According to DFT-r2SCAN, rhombohedral ordered Ga₀.₅Al₀.₅N [R3̄m] (under an applied pressure of 8 GPa) has a relative change in volume ΔV/V_0 of -2.853 %.
At the optPBE-vdW level, tetragonal CoCu₈ [I4/mmm] shows an enthalpy of formation of 0.1 eV per atom.